In2Al4As4BiP (P3m1, #156), superlattice with 2/2 periodicity by PET-OMat-S (machine-learned potential) => formation energy -0.3 eV/atom